monoclinic Al2Si2O7 [C2/m, No. 12]
functional: vdW-DF3-opt2
remark: doubtful
harmonic average of the effective mass of holes over crystal directions: 2.359 m0

tetragonal RbCl2F [P4/mmm, No. 123]
functional: vdW-DF3-opt1
remark: doubtful
harmonic average of the effective mass of holes over crystal directions: 2.528 m0

tetragonal Sr2GaNbO6 [I4/m, No. 87]
functional: PBEsol
remark: doubtful
harmonic average of the effective mass of holes over crystal directions: 1.531 m0

Cs2KRbTe4Se2 [Cm]
functional: optPBE-vdW
remark: doubtful
harmonic average of the effective mass of holes over crystal directions: 1.519 m0

Tl2SnF2Br2Cl2 [C2/m]
functional: LDA
harmonic average of the effective mass of holes over crystal directions: 0.732 m0

monoclinic AlNbO4
functional: PBEsol
harmonic average of the effective mass of holes over crystal directions: 2.817 m0

cubic Zr3GeO8 [P-43m, No. 215]
functional: HISS
remark: doubtful
harmonic average of the effective mass of holes over crystal directions: 2.825 m0

CsLiHgSe2 [I-4m2]
functional: PBEsol
harmonic average of the effective mass of holes over crystal directions: 0.335 m0
Hill shear modulus: 14.64 GPa
VRH-averaged elastic modulus E: 36.72 GPa
elastic stiffness constant C11: 55.16 GPa
elastic stiffness constant C12: 10.04 GPa
elastic stiffness constant C13: 15.28 GPa

rhombohedral HfSeHBr [R3m, No. 160], two-dimensional crystal, 1 ML
functional: BEEF-vdW
harmonic average of the effective mass of holes over crystal directions: 0.561 m0

orthorhombic Li4Sr2AsPH2 [Amm2, No. 38]
functional: vdW-DF-cx
harmonic average of the effective mass of holes over crystal directions: 0.399 m0
energy relative to the composition-weighted average of Li2SrAsH and Li2SrPH in their Cmcm forms: 1.372 meV per atom

monoclinic Ca3MgTi4O12 [Pm, No. 6]
functional: r2SCAN
harmonic average of the effective mass of holes over crystal directions: 1.686 m0

trigonal GaSiO3 [P-31m, No. 162]
functional: LDA
remark: doubtful
harmonic average of the effective mass of holes over crystal directions: 0.716 m0

tetragonal ordered Mg0.2Hg0.4Zn0.4Se [I-4m2, No. 119]
functional: r2SCAN
harmonic average of the effective mass of holes over crystal directions: 0.217 m0

monoclinic Cu4ScInAl2S4Se4 [C2, No. 5]
functional: PBEsol
harmonic average of the effective mass of holes over crystal directions: 0.471 m0
energy relative to the composition-weighted average of Cu2InAlS2Se2 and Cu2ScAlS2Se2 in their C2 forms: 0.698 meV per atom

monoclinic PbGeI4 [C2/m, No. 12], two-dimensional crystal, 1 ML
functional: rVV10
remark: doubtful
harmonic average of the effective mass of holes over crystal directions: 1.164 m0

cubic ordered SrTe0.75S0.25 [Pm-3m, No. 221]
functional: PBEsol
harmonic average of the effective mass of holes over crystal directions: 0.342 m0
Hill shear modulus: 23.83 GPa
VRH-averaged elastic modulus E: 59.23 GPa
highest Γ-point phonon frequency of the simulation cell: 148.2 cm⁻¹
energy relative to the composition-weighted average of SrTe and SrS in their Fm-3m forms: 68.97 meV per atom
Poisson's ratio (Voigt–Reuss–Hill average): 0.243

monoclinic ordered MgZr0.5Ti0.5O3 [P21/c, No. 14]
functional: r2SCAN
harmonic average of the effective mass of holes over crystal directions: 0.820 m0

AuInTe2 [Pccm]
functional: rVV10
remark: doubtful: the gap is so narrow that the bands may be inverted
harmonic average of the effective mass of holes over crystal directions: 0.358 m0

tetragonal ordered In0.4Ga0.2Al0.4Sb [I-4m2, No. 119]
functional: PBEsol
remark: doubtful: the gap is so narrow that the bands may be inverted
harmonic average of the effective mass of holes over crystal directions: 0.057 m0

orthorhombic ordered PbSnSe0.5STe0.5 [Amm2, No. 38]
functional: TASK
harmonic average of the effective mass of holes over crystal directions: 0.106 m0

orthorhombic ordered Mg0.5Zn0.5Al2O4 [Amm2, No. 38]
functional: v2-sregTM
remark: doubtful
harmonic average of the effective mass of holes over crystal directions: 2.010 m0

monoclinic ordered ZnSn0.75Si0.25P2 [C2, No. 5]
functional: LMBJ
harmonic average of the effective mass of holes over crystal directions: 0.288 m0

monoclinic Zn2ZrF8 [C2/m, No. 12]
functional: SCAN+rVV10
remark: doubtful
harmonic average of the effective mass of holes over crystal directions: 2.531 m0

monoclinic Sn2ZrF8 [C2/m, No. 12], two-dimensional crystal, 1 ML
functional: rVV10
remark: doubtful
harmonic average of the effective mass of holes over crystal directions: 1.718 m0